At the ωB97M-V//ωB97X-D3(BJ) level, the gas-phase dissociation NbCl5(thf)⁺ → NbCl4(thf)⁺ + Cl (thf: tetrahydrofuran) (remark: not checked against measurements) shows a 0 K dissociation energy of 0.60 eV.
At the r²SCAN+rVV10 level, Pca2₁ Hf0.5Zr0.5O2 with Al on 6.25% and Ta on 6.25% of the cation sites ((001) epitaxial film, 0% biaxial strain, alloy modeled by one Hf14Zr14Al2Ta2O64 SQS) shows an average effective coordination number of Ta of 6.5, a d_mean(Ta), bond length of 2.037 Å, an average effective coordination number of O of 3.3 and a d_mean(O), bond length of 2.111 Å.
At the HSE06-D3//r²SCAN+rVV10 level, HNMe2 adsorbed on chlorinated α-Al2O3(0001), with 5.1 terminal Cl and 5.1 bridging OH per nm² (0.73 intact molecules per nm²) (remark: not checked against measurements; distant slab atoms move, so it may depend on the cell's size; at best metastable, as a reacted form is lower in r2SCAN+rVV10) shows an electronic adsorption energy ΔE_ads, exothermic negative of -1.06 eV.
According to LAK on r²SCAN geometries, an O atom (bonded to 3 In; 2.93 Å from the defect) at an O vacancy with one H 3.9 Å away (charge +1; as H on metal; the missing O was bonded to 1 In and 3 Zn; the metals nearest to the vacant site are Zn at 2.0 Å, Zn at 2.1 Å, Zn at 2.4 Å, In at 2.5 Å and In at 3.0 Å) in amorphous 3:1:1 indium-gallium-zinc oxide (remark: such values missed their lab check; a learned potential made the glass) has a nuclear quadrupole coupling constant C_Q of ¹⁷O of 4.22 MHz.
At the TASK level, a Ge vacancy near the interface of pseudomorphic Si0.5Ge0.5 on Si(001) (7.7 Å into the Si0.5Ge0.5 from interface 1, at a site bonded to 3 Ge + 1 Si) (remark: one site in one model; a nearby site is lower; a lower state of another sort isn't counted; the same calculation in HSE06 missed its lab check) shows a 0/-1 CTL relative to the Si0.5Ge0.5 VBM of 0.19 eV.
According to harmonic transition-state theory on optB88-vdW//rev-vdW-DF2, the reaction Ir(EtCp)(CO)2* → Ir(cyclo[C(CHCH3)CHCHCHCH])(CO)2* + H* on Ir(111) precovered with 1.9 (EtCp) per nm² (supercell area of 1.61 nm²) (remark: the same calculation in rev-vdW-DF2 missed its lab check on clean surfaces' barriers; may be too fast, as any rise to the separated fragments isn't counted) has a log10 of the reactive sticking probability at 300 °C, assuming no blocking by the layer of 0.0.
At the RPBE on r²SCAN geometries level, Cd in solid solution in Mo1 N1 [Pnma] (rich limits from the elemental reference phases or the onset of spontaneous vacancy formation, neglecting secondary compound phases) (remark: the same calculation in r2SCAN missed its lab check; the perfect host can distort, which makes this less sure; this route is in doubt) shows an equilibrium activation energy Q for diffusion via Mo vacancies in the Mo-rich limit, measured from its lowest-energy site of 2.85 eV and a Q (V_Mo mechanism, equilibrium, N-rich, from the most stable site) of 2.41 eV.
According to binary-encounter-Bethe (BEB) theory on G0W0 levels//ωB97X-D3(BJ), gaseous PH2I (name: iodophosphine) (remark: not checked against measurements) has a total ionization cross section at an incident electron energy of 70 eV of 10.1 Å², a total ionization cross section at an incident electron energy of 100 eV of 9.21 Å², a total ionization cross section at an incident electron energy of 200 eV of 6.65 Å², a total ionization cross section at an incident electron energy of 500 eV of 3.63 Å² and a total ionization cross section at an incident electron energy of 1000 eV of 2.13 Å².
According to r²SCAN molecular dynamics, one impact of a neutral 50 eV Ne atom on fluorinated monoclinic HfO2(-111), with 18.3 F per nm² (incident along the normal, on a line that passes 1.14 Å from F 1.0 Å above the top and 1.30 Å from Hf 0.5 Å below the top, slab at 0 K, depths below the host's highest atom, negative above it) (remark: one trajectory, not a mean) has a slab kinetic energy at 435 fs of 12.78 eV.
According to rev-vdW-DF2//r²SCAN+rVV10, the removal of one surface atom as Ru(g) on ruthenium (10-10) surface, bare before adsorption, with 4.4 × 10¹⁴ H atoms/cm² adsorbed (0.92 nm² supercell) (remark: not checked against measurements; an upper bound; its electronic state is in doubt; r2SCAN+rVV10's magnetism here may be an artefact) has a lowest-energy removal cost among the sites examined, any ligands taken off the surface of 8.25 eV.
At the DFT-PBEsol level, Mn solute substituting for Nb at the edge dislocation with Burgers vector 1/2⟨111⟩ in Nb [Im-3m] (dislocation with b = 1/2⟨111⟩ lying along ⟨112⟩ in the (110) slip plane, defect–image distance 8.0 Å along the line) shows a core-centre distance of the minimum-energy site of 0.9 Å.
At the harmonic transition-state theory on RPBE//rev-vdW-DF2 level, the reaction [CH3][N]1[SiH2]2[N]([CH3])[C]12[CH3]* → [CH3][N]1[SiH]2[N]([CH3])[C]12[CH3]* + H* on Ni/Si-terminated NiSi(010) (axes b < a < c) (remark: a pose with a barely broken bond is lower) shows a log10 of the reverse rate constant in s⁻¹ at 300 °C, per site at unit coverages of 8.0.
According to r²SCAN+rVV10, the band of the bend of OH bonded to Al and In (one mode per cell) at the reacting site before the step O-H* + O-AlMe2* → (O)2AlMe* + CH4 (earlier: AlMe3 monomer binds at O-H and loses Me as CH4) on amorphous InGaZnO4 with 6.9 OH per nm² (1.2 nm² cell) (remark: one small patch, and a learned potential made the glass; noisy force constants) has a share of the assigned vibration in the band of 68 %.
According to optB88-vdW//rev-vdW-DF2, H2O* dissociation into OH* + H* on the Mo(110) surface at an acac coverage of 2.3 nm⁻² (1.75 nm² cell, acac: acetylacetonate) (remark: the same calculation in rev-vdW-DF2 missed its lab check on clean surfaces' barriers; the layer has a lower arrangement that the search missed; the barrier may be too high, as the path starts above the reactants' lowest state; the clean surface's cell may differ in width) has a change in apparent activation energy relative to the clean surface, both measured from the gas phase of 0.30 eV.
According to DFT-PBEsol, S diffusion along the Σ13 (320)[001] symmetric tilt grain boundary in fcc Cu (remark: the same calculation in r2SCAN missed its lab check) has a segregation energy, E_seg, with respect to the most stable bulk site in Cu (negative for attraction) of -0.84 eV.
According to LAK on r²SCAN geometries, S-doped AlAs (F-43m, 3.4×10²⁰ cm⁻³, 1.56% of As sites substituted) (non-SOC calculation, ordered array of neutral impurities, host at its undoped r2SCAN lattice constants) (remark: not checked against measurements) has a number of free electrons donated by each dopant atom of 1.
At the ωB97M-V/SMD//B3LYP-D4 with 12 explicit outer waters and a learned potential's vibrations level, the aqueous conversion of [Hf(C6H5O3)(OH)3(H2O)2] (pentagonal bipyramidal, singlet, ligand bound by 1 carbonyl O and 1 phenolic O) to [Hf(C6H5O3)(OH)3(H2O)] (octahedral, singlet, ligand bound by 1 carbonyl O and 1 phenolic O) (balanced by liquid water; ligand, in any protonation state: maltolate) (remark: not checked against measurements; unsure by about 10 kJ/mol) shows a ΔG°(25 °C) of 12.0 kJ/mol.
At the RPBE//rev-vdW-DF2 level, Ti(CH3)2* dissociation to Ti(CH2)(CH3)* + H* on the Ti5Si3(0001) surface exposing both Si and Ti (remark: this method puts whole depositions too far uphill; the program warned about an electronic state) shows a ΔE_rxn (species adsorbed separately) of -0.68 eV.
At the DFT-r2SCAN level, an O atom (of a hydroxyl; neighbours Zn at 2.01 Å (which has 4 O), Ga at 2.01 Å (5 O); H at 0.966 Å; 0.97 Å from the defect) at interstitial H (charge +1; as a hydroxyl; nearest metals Ga at 2.4 Å, Ga at 2.4 Å, Zn at 2.4 Å, Ga at 2.8 Å and Zn at 3.1 Å) in amorphous 1:4:1 indium-gallium-zinc oxide (remark: not checked against measurements; a learned potential made the glass; without the cell's charged background, about 0.2 eV higher per unit of positive charge; with the core hole its sign may differ) shows an initial-state O 1s core-level binding energy shift relative to the O average in the defect-free film of 1.11 eV and a ΔEB(O 1s, initial state) with respect to the same site in the defect-free cell of 1.50 eV.
According to r²SCAN+rVV10, a single Sb adatom on monolayer WSe2 (remark: not checked against measurements) has an Ead, free-atom reference (negative for exothermic adsorption) of -0.251 eV.
At the HISS level, interstitial hydrogen near the interface between GeO2 and Ge(001) (0.1 Å into the Ge from interface 2, bonded to 1 O at charge +1, bonded to 1 O at charge -1, Fermi level at the VBM of Ge, against H2 molecules) (remark: one site in one model; the H stays a proton, with its electrons on the stack's own atoms; not checked against measurements) shows a defect formation energy E_f for q = 0 of 0.85 eV and a defect formation energy E_f for q = -1 of 1.22 eV.
According to HSE06 ΔSCF on r²SCAN+rVV10 geometries, a C atom (in C8H25N4Ti; bonded to 3 H and N; one of 8 alike) of reacted Ti(NMe2)4 (turned into C8H25N4Ti (with H from the slab, on O)) on hydroxylated anatase TiO2(001), with 4.7 terminal OH per nm² (coverage 0.78 per nm²) (remark: not checked against measurements; the real surface's full reconstruction is left out; other products may be lower) has a C 1s binding energy shift with respect to C bonded to 3 H and N in gaseous tetrakis(dimethylamido)titanium, average of 8 such atoms of 0.46 eV.
At the r²SCAN-D4/SMD//B3LYP-D4 level, the aqueous cleavage of the Ge-H bond of Ge(SiH3)3-H (a cluster model of SiGe) by F⁻ with NH4⁺ (3 further explicit waters, etchant at 1 mol/L, its parts already together, direct path with no adduct) (remark: this method missed its lab check) shows a Gibbs free energy of association of the separated reactants into the reactant complex at 25 °C of 27.7 kJ/mol, a Gibbs free energy of activation for Ge–F bond formation, Ge–H bond cleavage and H transfer at 25 °C relative to the separated reactants of 138.4 kJ/mol and a ΔG of the product complex vs. separated reactants (25 °C) of 63.7 kJ/mol.
At the PW6B95-D3(BJ)//ωB97X-D3(BJ) level, the gas-phase ligand-exchange reaction NbH2F3 + SiH4 → NbH3F2 + SiH3F (remark: not checked against measurements) shows a singlet TS enthalpy relative to isolated reactants (T = 298 K) of 30.9 kJ/mol.
At the rev-vdW-DF2//r²SCAN+rVV10 level, the reaction Hf(acac)2* + F* + Hacac(g) → Hf(acac)3* + HF(g) at a top Hf atom (originally bonded to 6 F; already out on the surface, 6.3 Å from its lattice site) on fluorinated (-111) surface of monoclinic HfO2 with 18.3 F atoms per nm² (1.31 nm² supercell with the surface rebuilt) (remark: not checked against measurements; crowded by its periodic images; the surface has many rebuilt forms, and lower ones may exist; the surface is metastable, as it has a lower form) shows an energy of reaction for ligand uptake of 0.02 eV.
According to ωB97X-D3(BJ), the precursor complex in the gas-phase ligand metathesis of ScH2Br with BH3 giving ScH3 and BH2Br (spin singlet) has a S_rel (298 K, 1 bar, separated reactants as zero) of -142.6 J/(mol K), a r_Sc–B (extra reactant–reactant bond) of 2.24 Å, a Mayer bond index of the additional Sc–B bond joining the two reactants of 0.55, a r_Sc–H (extra reactant–reactant bond) of 2.10 Å, a Mayer bond index of the additional Sc–H bond joining the two reactants of 0.22 and a r_H–B (extra reactant–reactant bond) of 1.26 Å.
At the r²SCAN+rVV10 with HSE06 band edges level, an Al atom occupying a Mg lattice site (Al_Mg) in ordered Mg0.5Zn0.5Se [P-4m2] (atomically ordered alloy) (remark: this method missed its lab check) shows an upper limit of the stable charge-state range of 1 e and a q_min (lowest stable charge state) of 0.00 e.
According to LAK on r²SCAN geometries, an O atom (bonded to 4 Ga; 2.84 Å from the defect) at an O vacancy holding one H (charge -1; as H on metal; the missing O was bonded to 1 In and 2 Ga; nearest metals Ga at 1.4 Å, Ga at 1.6 Å, In at 2.4 Å, Ga at 2.9 Å and Ga at 3.4 Å) in a-InGaO (In:Ga = 1:5) (remark: such values missed their lab check; a learned potential made the glass; metals trap two of the electrons, and in HSE06 such forms are almost never as stable as charge +1) has a nuclear quadrupole coupling constant C_Q of ¹⁷O of 1.92 MHz.
According to DFT-r2SCAN, an isolated [110] wire in vacuum, 1.84 nm in diameter, of N1 Ti1 [Fm-3m] (84 atoms per unit cell, composition Ti42N42) has a fraction of bulk bonds broken in the ideal cut (bond cutoff 2.54 Å) of 11 % and a fraction of undercoordinated atoms in the ideal bulk-cut structure of 33 %.
At the HISS level, an As–H defect pair (As_Si–H_i) in 4H-SiC (k-type Si site, M = 1 μB (q = +1), M = 0 μB (q = 0), metastable structure at q = +1) (remark: one charge is never the lowest (negative U); such barriers missed their lab check, and real ones can be far lower) shows a height of the crossing point above the initial-state minimum in the configuration coordinate diagram, electron capture at q = +1 of 1.77 eV, a Marcus electron-capture barrier, q = +1 of 1.71 eV, a hole capture barrier Eb (classical, CCD, initial charge state q = 0) of 0.03 eV and a Marcus-theory energy barrier to hole capture, initial charge 0 of 0.02 eV.
At the harmonic transition-state theory on rev-vdW-DF2 level, the step AlH(CH3)* → AlH* + CH3* on the θ phase of CuAl2, (101) facet, Al/Cu-terminated (remark: this method missed its lab check on barriers) shows a log10 kf(200 °C) in s⁻¹ of 4.4, a log10 kf(300 °C) in s⁻¹ of 5.9, a log10 kf(400 °C) in s⁻¹ of 6.8 and a log10 of the reverse rate constant in s⁻¹ at 300 °C, per site at unit coverages of 7.7.
At the HSE06 on r²SCAN geometries level, an O atom (bonded to 3 Ga; 3.46 Å from the defect) at an O vacancy holding two H (charge +2; as one H on metal and a hydroxyl; the missing O was bonded to 2 Ga and 1 Zn; nearest metals Ga at 1.5 Å, Zn at 2.4 Å, Ga at 2.5 Å, Zn at 3.1 Å and Zn at 3.3 Å) in a-GaZnO (Ga:Zn = 1:1) (remark: such values missed their lab check; a learned potential made the glass) shows a nuclear quadrupole coupling constant C_Q of ¹⁷O of 6.26 MHz.